DFT results

r²SCAN+rVV10 predicts that polar o-ZrO2 with 6.25% of the cations replaced by Ga and 1.56% of the O sites left vacant as compensation ((001) film, +3% biaxial strain, Zr30Ga2O63 SQS cell, single domain, axis 1 = long axis, axis 3 ∥ P (fluorite reference)) (remark: not checked against measurements; the polar phase is strongly distorted) has a C44 of 67 GPa, a C55 of 20 GPa and a C66 of 61 GPa.
DFT-LDA gives polar orthorhombic (Pca21) ZrO2 with Y on 3.12% of the cation sites and Nb on 3.12% of the cation sites (stress-free, one quasi-random Zr30YNbO64 cell, single domain, axis 1 the long one and 3 along the polarization as counted from fluorite) (remark: not checked against measurements) a C44 of 86 GPa, a C55 of 92 GPa and a C66 of 129 GPa.